Within HSE06+D3, CCl2F2 (Fdd2) (at 2 GPa) is found to have a maximum distance from Cl to its first-shell neighbors of 1.732 Å and a ΔV/V_0 of -16.75 %.
Within HSE06+D3, C6H16Al2Cl4N2 (P-1) is found to have a maximum distance from Cl to its first-shell neighbors of 2.114 Å.
C6H20Cl2N2O10 (C2/c) (under 1.5 GPa pressure) was studied in rVV10, where its maximum distance from Cl to its first-shell neighbors equals 1.484 Å and its ΔV/V_0 equals -5.720 %.
AuCl3 (P21/c) (at 0.5 GPa) was studied in r2SCAN+D3(BJ), where its maximum distance from Cl to its first-shell neighbors equals 2.352 Å and its ΔV/V_0 equals -3.573 %.
Within hybrid DFT (HSE06), Bi2ScSeS3Cl (Cm) (+0.75% isotropic strain within the (001) plane) is found to have a maximum distance from Cl to its first-shell neighbors of 4.174 Å and an out-of-plane strain normal to (001) of -0.520 %.
Within r2SCAN+D3(BJ), C2HCl5 (Pnma) (+1.6% uniaxial strain parallel to [001]) is found to have a maximum distance from Cl to its first-shell neighbors of 1.777 Å.
C3H9ClSi (P21/m) (under 0.5 GPa pressure) was studied in HSE06+D3, where its maximum distance from Cl to its first-shell neighbors equals 2.099 Å and its ΔV/V_0 equals -5.503 %.